Calculated properties

ordered Sn0.5Ge0.5S2 (I4_1/a), freestanding sheet, 2-layer slab by HSE06@PBE -> computed smallest direct gap 2.515 eV
(100)-oriented rutile GeO2 surface, film thickness 11.2 Å by PBE -> computed smallest direct gap 1.828 eV; vs observed: bulk GeO2 (rutile, P42/mnm): band gap 4.68 eV
(110)-oriented zincblende SnC surface, 5.3 Å thick hydrogen-passivated film by PBE+D3 -> computed smallest direct gap 2.528 eV
(001)-oriented c-Si surface, 20.5 Å thick hydrogen-passivated film by HSE06@PBE -> computed smallest direct gap 1.460 eV; vs observed: bulk Si (Fd-3m): smallest direct gap 3.5 eV (single crystal, approximate)
α-WO3 (P4/ncc) by HSE06@PBE -> computed smallest direct gap 2.728 eV; vs observed: WO3 (P21/c): smallest direct gap 3.5 eV (direct optical gap, photoelectrochemical)
SiGeO4 (Cmmm), (100) surface, 12.3 Å film by PBE0@PBE -> computed smallest direct gap 5.073 eV
Si2N2O, thin (110)-oriented layer, thickness ~14 Å, Sb replacing the outermost N atoms by AM05 -> computed smallest direct gap 1.817 eV
Bi2Sb2Se3Te3 (Cm), sheet, 3 layers by HSE06@PBE -> computed smallest direct gap 0.576 eV
ordered Sb2S2.5Se0.5 (Cm), freestanding sheet, 2-layer slab by HSE06@PBE -> computed smallest direct gap 0.704 eV
(001)-oriented BaMoS4 surface (I4_1/a), film thickness 4.1 Å by HSE06@PBE -> computed smallest direct gap 2.871 eV
beta-Si3N4 (P63/m), (0001) surface, 7.3 Å film by HSE06 -> computed smallest direct gap 3.188 eV; vs observed: bulk Si3N4 (γ, spinel, Fd-3m): band gap 5.05 eV
AlBAs2, thin (11-20)-oriented layer, ~9 Å thick ({110} of the parent cubic lattice), outermost As replaced by P by PBEsol -> computed smallest direct gap 0.772 eV
ZnBi2Se4 (R-3m), freestanding sheet, number of layers: 1 by LDA+U -> computed smallest direct gap 1.100 eV
alpha-LiAlO2 (R-3m), (11-20) surface, 7.1 Å film by HSE06@PBE -> computed smallest direct gap 4.924 eV
WMoS3Te (Pm), sheet, 1 layer by PBE0@PBE -> computed smallest direct gap 2.771 eV
MgHgSeTe (R3m) by PBE (remark: doubtful: the gap is so narrow that the bands may be crossed or inverted) -> computed smallest direct gap 0.025 eV
zinc-blende InP (F-43m), (110) surface, 8.4 Å film by HSE06@PBE -> computed smallest direct gap 1.935 eV; vs observed: InP (F-43m): band gap 1.3 eV (p-type)
(110)-oriented β-Ga2O3 surface, film thickness 9.0 Å by PBE0@PBE (remark: doubtful: the cells may differ in a second way, such as a distortion that only some of them made, so their differences needn't come from the stated change) -> computed smallest direct gap 4.204 eV; vs observed: bulk Ga2O3 (β, C2/m): smallest direct gap 4.9 eV (ARPES)
Ge2BiSbTe5 (Cm) by LAK -> computed smallest direct gap 0.244 eV
ScSbSTe2 (Cm), freestanding sheet, number of layers: 1 by HSEsol -> computed smallest direct gap 1.145 eV
A-type Y2O3 (P-3m1), (0001) surface, 11.8 Å film by r²SCAN -> computed smallest direct gap 4.803 eV; vs observed: bulk Y2O3 (cubic, Ia-3): band gap 5.6 eV
ordered W0.5Mo0.5O3 (Pmc2_1), freestanding sheet, number of layers: 1 by PBE -> computed smallest direct gap 2.159 eV
2H-WTe2 (P63/mmc), sheet, 3 layers by rev-vdW-DF2 -> computed smallest direct gap 1.019 eV
(110)-oriented CaGeN2 surface (I-42d), film thickness 7.7 Å by HSE06@PBE -> computed smallest direct gap 3.161 eV